DFT results

H⁻ formation from gaseous SnHCl3 by electron-induced ion-pair dissociation, leaving SnCl3⁺ / B2GP-PLYP-D3(BJ)//ωB97X-D3(BJ) (remark: not checked against measurements) / thermochemical threshold energy at 0 K 11.01 eV
production of SiH3⁻ plus SiCl by dissociative attachment of a free electron to vapor-phase Si(SiH3)Cl / r2SCAN-D4//ωB97X-D3(BJ) (remark: not checked against measurements) / thermochemical threshold energy at 0 K 0.98 eV
the gas-phase ion-pair formation e⁻ + Zn(NEtMe) → Zn⁺ + NEtMe⁻ + e⁻ / PBE0-D3(BJ)//ωB97X-D3(BJ) (remark: not checked against measurements) / thermochemical threshold energy at 0 K 9.18 eV
gas-phase dissociative electron attachment e⁻ + SnMe2(iPr) → SnMe(iPr) + CH3⁻ / r2SCAN-D4//ωB97X-D3(BJ) (remark: not checked against measurements) / thermochemical threshold energy at 0 K 1.81 eV
the gas-phase dissociative ionization e⁻ + GeF4(NMe3) → GeF3(NMe3) + F⁺ + 2 e⁻ / PBE0-D3(BJ)//ωB97X-D3(BJ) (remark: not checked against measurements) / thermochemical threshold energy at 0 K 22.49 eV
the gas-phase ion-pair formation e⁻ + La(NH2)3 → La(NH2)2⁺ + NH2⁻ + e⁻ / r2SCAN-D4//ωB97X-D3(BJ) (remark: not checked against measurements) / thermochemical threshold energy at 0 K 8.11 eV
reaction WSCl(g) + e⁻ → WS⁺(g) + Cl(g) + 2e⁻ / CCSD(T)//ωB97X-D3(BJ) (remark: not checked against measurements) / thermochemical threshold energy at 0 K 12.12 eV
reaction RhCl2(g) + e⁻ → RhCl⁺(g) + Cl(g) + 2e⁻ / CCSD(T)//ωB97X-D3(BJ) (remark: not checked against measurements) / thermochemical threshold energy at 0 K 12.13 eV
reaction SnH2F(g) + e⁻ → SnHF⁺(g) + H(g) + 2e⁻ / CCSD(T)//ωB97X-D3(BJ) (remark: not checked against measurements) / thermochemical threshold energy at 0 K 10.93 eV
H⁻ formation from gaseous GeHI3 by electron-induced ion-pair dissociation, leaving GeI3⁺ / ωB97M-V//ωB97X-D3(BJ) (remark: not checked against measurements) / thermochemical threshold energy at 0 K 9.84 eV
the gas-phase dissociative electron attachment e⁻ + chd → C6H7 (SMILES [CH]1C=CC=CC1) + H⁻, parent molecule: 1,3-cyclohexadiene / B2GP-PLYP-D3(BJ)//ωB97X-D3(BJ) (remark: not checked against measurements; spin-contaminated) / thermochemical threshold energy at 0 K 2.66 eV
Au(PF3)⁻ + Cl dissociation channel of electron attachment to an isolated AuCl(PF3) molecule / r2SCAN-D4//ωB97X-D3(BJ) (remark: not checked against measurements) / thermochemical threshold energy at 0 K 2.45 eV
gas-phase ion-pair formation e⁻ + Rh(acac)(C4H6) → Rh(acac)⁻ + 1,3-C4H6⁺ + e⁻, acac: acetylacetonato, ligand: butadiene / B2GP-PLYP-D3(BJ)//ωB97X-D3(BJ) (remark: not checked against measurements; a ground state's spin is unsure) / thermochemical threshold energy at 0 K 11.82 eV
TaI⁻ + O dissociation channel of electron attachment to an isolated TaOI molecule / CCSD(T)//ωB97X-D3(BJ) (remark: not checked against measurements; a ground state's spin is unsure) / thermochemical threshold energy at 0 K 6.51 eV
the gas-phase dissociative ionization e⁻ + SnHI3 → SnI3⁺ + H + 2 e⁻ / PBE0-D3(BJ)//ωB97X-D3(BJ) (remark: not checked against measurements) / thermochemical threshold energy at 0 K 10.23 eV
the gas-phase dissociative ionization e⁻ + InF2Br → InFBr + F⁺ + 2 e⁻ / PBE0-D3(BJ)//ωB97X-D3(BJ) (remark: not checked against measurements) / thermochemical threshold energy at 0 K 21.67 eV
the gas-phase dissociative ionization e⁻ + GeCl2(OtBu) → GeCl(OtBu) + Cl⁺ + 2 e⁻ / B2GP-PLYP-D3(BJ)//ωB97X-D3(BJ) (remark: not checked against measurements) / thermochemical threshold energy at 0 K 14.75 eV
gas-phase dissociative ionization e⁻ + GeH3(iPr) → GeH3 + iPr⁺ + 2 e⁻ / ωB97M-V//ωB97X-D3(BJ) (remark: not checked against measurements) / thermochemical threshold energy at 0 K 10.24 eV
gas-phase dipolar dissociation e⁻ + Sb(OH) → Sb⁺ + OH⁻ + e⁻ / ωB97M-V//ωB97X-D3(BJ) (remark: not checked against measurements; an atom's spin-orbit lowering may be too small) / thermochemical threshold energy at 0 K 9.93 eV
gas-phase dissociative electron attachment e⁻ + IrCp(C2Me2)(CO) → Ir(C2Me2)(CO) + Cp⁻, C2Me2: 2-butyne / B2GP-PLYP-D3(BJ)//ωB97X-D3(BJ) (remark: not checked against measurements) / thermochemical threshold energy at 0 K 2.22 eV
dissociative electron ionization of gaseous MoCl5(SH) to a weakly bound MoCl4(SH)⁺ complex plus Cl and 2e⁻ / ωB97M-V//ωB97X-D3(BJ) (remark: not checked against measurements) / thermochemical threshold energy at 0 K 9.13 eV
F⁻ formation from gaseous CF3CHF by electron-induced ion-pair dissociation, leaving C2HF3⁺, parent molecule: 1,2,2,2-tetrafluoroethyl radical / PBE0-D3(BJ)//ωB97X-D3(BJ) (remark: not checked against measurements) / thermochemical threshold energy at 0 K 9.48 eV
gas-phase ion-pair formation e⁻ + HfCl4(NHMe2) → HfCl4⁻ + HNMe2⁺ + e⁻ / ωB97M-V//ωB97X-D3(BJ) (remark: not checked against measurements) / thermochemical threshold energy at 0 K 8.17 eV
the gas-phase dissociative ionization e⁻ + NI2 → NI⁺ + I + 2 e⁻ / PBE0-D3(BJ)//ωB97X-D3(BJ) (remark: not checked against measurements) / thermochemical threshold energy at 0 K 11.21 eV
the gas-phase ion-pair formation e⁻ + Co(PF3)3 → Co(PF3)2⁺ + PF3⁻ + e⁻ / B2GP-PLYP-D3(BJ)//ωB97X-D3(BJ) (remark: not checked against measurements; spin-contaminated) / thermochemical threshold energy at 0 K 9.04 eV
the gas-phase ion-pair formation e⁻ + Zr(MeCp)Me → Zr(MeCp)⁺ + CH3⁻ + e⁻ / ωB97M-V//ωB97X-D3(BJ) (remark: not checked against measurements) / thermochemical threshold energy at 0 K 8.33 eV
gas-phase dissociative ionization e⁻ + NiCp2 → NiCp⁺ + Cp + 2 e⁻ / ωB97M-V//ωB97X-D3(BJ) (remark: not checked against measurements) / thermochemical threshold energy at 0 K 10.31 eV
gas-phase dissociative ionization e⁻ + AuMe(CO) → AuMe + CO⁺ + 2 e⁻ / CCSD(T)//ωB97X-D3(BJ) (remark: not checked against measurements) / thermochemical threshold energy at 0 K 15.36 eV
gas-phase dissociative ionization e⁻ + NiCp(OH) → NiCp + OH⁺ + 2 e⁻ / B2GP-PLYP-D3(BJ)//ωB97X-D3(BJ) (remark: not checked against measurements) / thermochemical threshold energy at 0 K 16.41 eV
Br⁻ formation from gaseous MoCl2Br by electron-induced ion-pair dissociation, leaving MoCl2⁺ / PBE0-D3(BJ)//ωB97X-D3(BJ) (remark: not checked against measurements) / thermochemical threshold energy at 0 K 8.73 eV
I⁻ formation from gaseous IrI(CO) by electron-induced ion-pair dissociation, leaving Ir(CO)⁺ / r2SCAN-D4//ωB97X-D3(BJ) (remark: not checked against measurements; a ground state's spin is unsure) / thermochemical threshold energy at 0 K 8.17 eV
gas-phase dissociative ionization e⁻ + AlMe2Et → AlMe2 + C2H5⁺ + 2 e⁻ / r2SCAN-D4//ωB97X-D3(BJ) (remark: not checked against measurements) / thermochemical threshold energy at 0 K 11.25 eV